When a single Rh adatom at an In-substituted A-type step of Rh(111), with every second edge atom replaced by In is calculated with transition-state theory on RPBE with PBEsol's prefactor (remark: the same calculation in r2SCAN+rVV10 missed its lab check on barriers; the added element's arrangement is assumed), the step-edge diffusion hop rate per path along the lower side of the step at 25 °C is 44 s⁻¹, the step-edge diffusion hop rate per path along the lower side of the step at 100 °C is 7000 s⁻¹, the step-edge diffusion hop rate per path along the lower side of the step at 250 °C is 2.3e+06 s⁻¹ and the step-edge diffusion hop rate per path along the lower side of the step at 400 °C is 5.6e+07 s⁻¹.